{"formula": "clean (111) surface of copper", "case": "(tert-butylimido)tris(dimethylamido)tantalum adsorbed, simulation cell cross-section 1.48 nm²", "xc": "r2SCAN+rVV10", "shortest distance from the molecule's N to the surface's Cu [Å]": 2.03, "shortest distance from the molecule's Ta to the surface's Cu [Å]": 2.85, "elongation of the molecule's most stretched Ta-N bond on adsorption [%]": 12, "net Bader charge of the adsorbed molecule [e]": 0.03}